First-principles data

BaAu3Sb (Cmcm), (011) surface | DFT (r2SCAN) | work function: 3.8 eV
Ni5GaAs (P4/mmm), (100) surface, no spin | DFT (r2SCAN) | work function: 4.5 eV